PBE gives CdHgSSe (space group P2221) (1 + 1 superlattice) an average distance between Hg and its 4 nearest neighbours of 2.656 angstrom.